We ran vdW-DF3-opt1 on Sr₆NiPt (P312) and found that its ΔH_mix relative to Sr₃Pt (P6322) and Sr₃Ni (P6322) is 0.725 meV/atom.